First-principles data

formula  method  Drude plasma frequency [eV]  root mean square (RMS) electron velocity on the Fermi surface [×10⁵ m/s]  bulk resistivity × electron mean free path [×10⁻¹⁶ Ω m²]  minimum plasma frequency [eV]  maximum plasma frequency [eV]  resistivity × MFP along the best axis [×10⁻¹⁶ Ω m²]
Ni3Ti-type TiPt3  DFT-r2SCAN  1.55  2.74  72.1  1.37  1.84  50.1